Calculated properties

With PBE0-D3(BJ) on r²SCAN+rVV10 geometries, we obtain for the reaction Ta-N + H2O → Ta-OH + H-N of one molecule with one Ta-N bond in amorphous Ta3N5 (at one 2.06 Å bond picked for a low transition state, with the attacked Ta bonded to 6 N, and the leaving N to 3 Ta at angles of 103° and 119° to the bond) (remark: the same calculation in r2SCAN+rVV10 missed its lab check on reaction energies; a learned potential made the glass; other bonds change too; the search is unsure in glasses with a metal; the attacked bond doesn't fully break) an energy of reaction from the separated gas molecule and glass, negative when energetically favored of -0.84 eV.
With PBEsol, we obtain for titanium diffusing interstitially in CuAu-I ordered In0.5Ga0.5As in P-4m2 (an ordered alloy, path: the lowest for long-range travel within one plane, charge +2) (remark: not checked against measurements) an activation energy for migration of 0.84 eV.
Calculations on Li2CuSn2 in I41/amd (r2SCAN structure) with HSE06 yield a mean Fermi velocity vF of 9.80 ×10⁵ m/s.
Calculations on 2,2,6,6-tetramethyl-3,5-heptanedione (enol) adsorbed on bare Co(0001) (coverage 0.68 per nm², intact) with vdW-DF2 yield a closest bonding distance of adsorbate C to surface Co of 2.18 Å.
Calculations on the argon–technetium neutral-atom pair in isolation (lowest electronic state found, relative to the separate atoms) with scalar-relativistic ωB97M-V (remark: not checked against measurements) yield an interaction energy at a separation of 0.6 Å of 810.5 eV, an interaction energy at a separation of 0.7 Å of 495.3 eV, an interaction energy at a separation of 0.8 Å of 306.6 eV, an interaction energy at a separation of 0.9 Å of 188.1 eV, an interaction energy at a separation of 1 Å of 118.9 eV and an interaction energy at a separation of 1.1 Å of 77.50 eV.
With r²SCAN+rVV10//rev-vdW-DF2, we obtain for Co(CO)4 adsorbed on Si-terminated CoSi2(111) precovered with 16.1 Si per nm² (1.12 nm² cell) (remark: the same calculation in rev-vdW-DF2 missed its lab check on clean surfaces) an adsorption energy (negative values indicate binding) of -1.71 eV and a change in adsorption energy relative to the clean surface (positive = weaker binding) of 0.37 eV.
Calculations on [001](010) slip in Ag3Sn in Pmmn (between atomic planes 2.40 Å apart, axes b < c < a) with PBEsol on r²SCAN geometries (remark: not checked against measurements) yield an unstable SFE with out-of-plane relaxation only of 572 mJ/m².
Calculations on the gas-phase dissociation SiCpF2⁻ (rearranged) → SiCpF + F⁻ with ωB97M-V//ωB97X-D3(BJ) (remark: not checked against measurements) yield a D(0 K) of 3.16 eV.
Calculations on gaseous Ir(NH2)2 (name: diamidoiridium) with ωB97X-D3(BJ) yield an Ir(center)–N(ligand) distance of 1.877 Å and a N–Ir–N angle of 164 degrees.
With harmonic transition-state theory on r²SCAN+rVV10//rev-vdW-DF2, we obtain for the surface reaction WO(OH)* + H* ⟶ WO* + H2O* on the W(110) slab (remark: the same calculation in rev-vdW-DF2 missed its lab check on barriers; the saddle is only one stage's, and another may be higher; DFT didn't follow the whole path) a log10(kf/s⁻¹) at 200 °C, per site at unit coverages of -15.3, a log10(kf/s⁻¹) at 300 °C, per site at unit coverages of -10.1, a log10(kf/s⁻¹) at 400 °C, per site at unit coverages of -6.5 and a log₁₀(k_−1/s⁻¹), reverse step, per site with θ = 1 for each reacting adsorbate, T = 300 °C of 9.7.
With a collision-limit estimate on CCSD(T)//PBE0-D3(BJ), we obtain for the gas-phase reaction HfF4(NMe3) → HfF4 + NMe3 (remark: not checked against measurements) a log10 k∞ (s⁻¹), upper bound, 200 °C of 5.0, a log10 k∞ (s⁻¹), upper bound, 300 °C of 7.3 and a log10 k∞ (s⁻¹), upper bound, 400 °C of 8.9.
With LC-ωPBE-D3(BJ)/SMD//B3LYP-D4, we obtain for H3PO4-assisted hydrolysis of the Si–N bond in the silicon nitride cluster model Si(NH2)3-NHSi(OH)3 in aqueous solution (3 further explicit waters, etchant at 1 mol/L, associative path) (remark: this method missed its lab check; probably overstates the barrier, as another protonated group would leave first; another path, with a much lower barrier, may be taken instead; ωB97M-V's Si-N barriers are far below those from measured etch rates) an activation free energy at 25 °C (largest rise from the reactants or any earlier minimum, on or off the pathway) of 99.3 kJ/mol and a log10 of the per-bond transition state theory rate in s⁻¹ at 25 °C in 1 M etchant of -4.6.
With r²SCAN-D4//ωB97X-D3(BJ), we obtain for the gas-phase dissociative ionization e⁻ + MoClI → MoI⁺ + Cl + 2 e⁻ (remark: not checked against measurements) an Eth (thermochemical, 0 K) of 11.74 eV.
Calculations on Nb3S4 in P63/m (r2SCAN structure) with r²SCAN + Boltzmann transport with a constant relaxation time (remark: this method missed its lab check on Hall coefficients for a constant mean free path; the mean Hall coefficient's sign depends on the scattering that is assumed; so anisotropic that a polycrystal's value can lie far from the mean) yield a 295 K ordinary Hall coeff. (low field, B along a, − for electrons, + for holes) of -9.92 ×10⁻¹⁰ m³/C, a low-field ordinary Hall coeff. (295 K, B ∥ c, n-type negative) of 7.96 ×10⁻¹⁰ m³/C and an ordinary ⟨RH⟩ (295 K, B → 0, orientation average) of -3.96 ×10⁻¹⁰ m³/C.
Calculations on the gas-phase reaction GeH2(PMe3) → GeH2 + PMe3 with PBE0-D3(BJ) (remark: not checked against measurements) yield a bond dissociation enthalpy at 298 K of 159.0 kJ/mol and a reaction entropy at 298 K and 1 bar of 140 J/(mol K).
With r²SCAN-D4/SMD//B3LYP-D4 with 12 explicit outer waters, we obtain for the binding of neutral C7H5NO4 to [TaO(OH)3(H2O)2] in water yielding [Ta(C7H3NO4)(OH)3(H2O)] and 2 H2O (ligand, in any protonation state: dipicolinate) (remark: not checked against measurements, and ωB97M-V/SMD's mean absolute error on binding constants is 1.8 log units) a log10(Keq) at T = 25 °C of 13.3.
Calculations on Ce-substituted Pca2₁ HfO2, 6.25% of cation sites ((001) film at -1% biaxial strain, one quasi-random Hf30Ce2O64 cell, single domain, axis 1 the long one and 3 along the polarization as counted from fluorite) with r2SCAN (remark: not checked against measurements) yield a second-order elastic constant C44 of 96 GPa, a second-order elastic constant C55 of 94 GPa and a second-order elastic constant C66 of 138 GPa.
Calculations on the first transition state in the aqueous cleavage of the Si-N bond of Si(NHSiH3)3-NH2 (a cluster model of silicon nitride) by OH⁻ with N(CH3)4⁺ (3 further explicit waters, etchant at 1 mol/L, its parts already together, associative path; at this point: Si-O forms) with ωB97M-V/SMD//B3LYP-D4 yield a Si(central)–N(leaving) Wiberg index of 0.75, an IAO-derived charge of the silicon center of 1.71 e, an IAO atomic charge on the departing N atom of -1.00 e and a Wiberg bond order of the Si–O bond being formed of 0.15.
Calculations on an inhibitor layer of butylphosphonic acid (bound by BuPO3H2 + OH* → PC4H10O3* + H2O) on hydroxylated m-ZrO2(-111) with 4.5 bridging OH/nm² (1.33 nm² cell) with ωB97M-V//r²SCAN+rVV10 (remark: r2SCAN+rVV10 missed its lab check on layers' densities and losses) yield a coverage-dependent reaction energy per added molecule (0 to 0.8 molecules per nm²) of -1.98 eV, a coverage-dependent reaction energy per added molecule (0.8 to 1.5 molecules per nm²) of -2.41 eV, a coverage-dependent reaction energy per added molecule (1.5 to 2.3 molecules per nm²) of -2.62 eV, a coverage-dependent reaction energy per added molecule (2.3 to 3 molecules per nm²) of -1.33 eV, a coverage-dependent reaction energy per added molecule (3 to 3.8 molecules per nm²) of -1.35 eV and a coverage-dependent reaction energy per added molecule (3.8 to 4.5 molecules per nm²) of -1.73 eV.
Calculations on an unsupported 1.05-nm-thick nanosheet with (110) faces, made of rhodium aluminide (RhAl) in Pm-3m (5 atomic layers, with 8 F atoms/nm² adsorbed in an ordered layer on the top face) with r2SCAN (remark: this method missed its lab check on elements' work functions) yield a (Φ_top + Φ_bottom)/2 of 4.99 eV.
Calculations on the loss of one F atom from adsorbed Al(C2H5)2F to the Al/Co-terminated CoAl(110) surface, leaving Al(C2H5)2* and F* with rev-vdW-DF2 (remark: this method missed its lab check; further bonds break past the saddle) yield an intrinsic activation energy of the surface step, from the adsorbed reactant of 0.66 eV and a transition-state energy referenced to the vapor-phase reactant of -1.15 eV.
Calculations on vacancies created by randomly removing V atoms in trivanadium silicide (V3Si) in Pm-3n (6.2 per 100 lattice sites, or 8% of the V sites, atoms at rest, averaged over directions) with PBEsol + Kubo-Greenwood (remark: not checked against measurements) yield a residual electrical resistivity of 106 μΩ·cm and a specific residual resistivity of the defects ρ0/c of 17 μΩ cm per % of sites.
Calculations on an interfacial Si dangling bond (O₂Si back-bonds) at the Si(110)/SiO2 interface (1.4 Å into the amorphous SiO2 from interface 1, total charge +1, reaction: Si-H + H on an anion → bare Si + H2) with r2SCAN (remark: one path at one site in one model; the same calculation in HSE06 missed its lab check) yield an IS energy vs. isolated DB⁰ + H2(g) + h⁺ at the Si VBM of -0.40 eV, an energy of the transition state with respect to a lone neutral dangling bond, a free H2 molecule and a hole at the Si VBM of -0.07 eV and a final-state energy relative to the isolated neutral dangling bond, gas-phase H2 and a hole at the Si VBM of -0.38 eV.
Calculations on the fluorine–nickel neutral-atom pair in isolation (lowest electronic state found, spin-unrestricted) with scalar-relativistic r²SCAN yield a mean-square total spin ⟨S²⟩ at a distance of 0.4 Å of 0.77, a mean-square total spin ⟨S²⟩ at a distance of 0.45 Å of 0.77, a mean-square total spin ⟨S²⟩ at a distance of 0.5 Å of 0.77, a mean-square total spin ⟨S²⟩ at a distance of 0.6 Å of 0.76, a mean-square total spin ⟨S²⟩ at a distance of 0.7 Å of 0.77 and a mean-square total spin ⟨S²⟩ at a distance of 0.8 Å of 0.78.
With r²SCAN with HSE06 band edges, we obtain for ruthenium at the scandium position (RuSc) in ordered Sc0.125Al0.875N in Cm (an ordered alloy, with the pure elements as reservoirs) (remark: not checked against measurements) a formation energy ΔEf with the Fermi level at the center of the bandgap of 6.07 eV and a favored charge state for the Fermi level at the gap center of 1 e.
With PBEsol + dilute-defect thermodynamics with r²SCAN vibrations, we obtain for Mo_Si–Si_i defect pair in pentamolybdenum trisilicide (Mo5Si3) in I4/mcm (lowest such form found) (remark: not checked against measurements) a log₁₀ of the thermal-equilibrium defect concentration per lattice site at 400 °C at exact stoichiometry of -37.3, a base-10 logarithm of the equilibrium number of defects per lattice site at 400 °C in off-stoichiometric material with 0.2 at.% excess molybdenum of -35.0 and a base-10 logarithm of the equilibrium number of defects per lattice site at 400 °C in off-stoichiometric material with 0.2 at.% excess silicon of -39.7.
With r²SCAN on HSE06 geometries, we obtain for Zn on Si's site in β-Si3N4 in P63/m (charge 0, spin 1, about Cs symmetry, nucleus: Si with 4 N at 1.72 to 1.75 Å, 1.75 Å from the atom with the most spin, mean of 2 alike) (remark: the isotropic part lacks core polarization) an isotropic hyperfine constant a(²⁹Si) of 14.2 MHz and a silicon-29 dipolar hyperfine coupling constant (A∥ − A_iso)/2 of 0.14 MHz.
With scalar-relativistic r²SCAN, we obtain for the cesium–mercury neutral-atom pair in isolation (lowest electronic state found, head-on collision, by centre-of-mass energy) (remark: not checked against measurements) a distance of closest approach at 1000 eV of 0.785 Å and a distance of closest approach at 3000 eV of 0.577 Å.
Calculations on a substitutional fluorine impurity (F_O) in amorphous In-Ga-Zn-O of composition In:Ga:Zn = 5:1:6 (at an O site originally bonded to Zn at 2.02 Å, Zn at 2.03 Å, In at 2.17 Å, In at 2.19 Å) with HISS (remark: a learned potential made the glass; not checked against measurements; one site in one model) yield a (1-/1+) thermodynamic transition level below the conduction band edge of -0.35 eV.
With PBE0-D3(BJ), we obtain for the gas-phase reaction TiEtCl3 → TiHCl3 + C2H4 (remark: not checked against measurements; the saddle lies below the separated products) a ΔH‡_298K for a single step of 145.5 kJ/mol and a single-step entropy of the transition state relative to the reactants at 298 K and 1 bar of -10 J/(mol K).
Calculations on the gas-phase reaction Al(CH3CH(CH2)CH3)2(N(CH3)2) → Al(CH3CH(CH2)CH3)(N(CH3)2)(CH3) + CH3CHCH2 with transition-state theory on ωB97M(2)//PBE0-D3(BJ) with Lindemann falloff (remark: the same calculation in ωB97M-V missed its lab check on main-group rates) yield a log₁₀ of the unimolecular rate constant k_uni (s⁻¹) at 300 °C in 100 Pa of N2 of -4.0.
Calculations on an O vacancy in a sandwich of monoclinic ZrO2(010) between TiN(001) electrodes (2.0 Å from the electrode's outer plane at interface 2, at a site bonded to 1 Ti + 2 Zr, 9.2×10¹³ per cm²) with HSE06 (remark: one site in one model; includes a wider rearrangement of the stack; only its sign was checked against measurements) yield a ΔSBH for electrons (positive = increase in effective work function) of 0.13 eV.